formula  case  method  remark  (+1/0) charge transition level above the VBM of amorphous InGaZn4O7 [eV]
In_Hf near the a-HfO2/a-InGaZn4O7 interface  at a depth of 2.0 Å in amorphous HfO2 from interface 2, 8-fold coordinated by O  TASK  one site in one model; one charge is only metastable; the glass itself may hold the carrier; includes a wider rearrangement of the stack; involves a charge at which the stack's own anions bond to each other; not converged with the cell's size; the same calculation in HSE06 missed its lab check  -0.39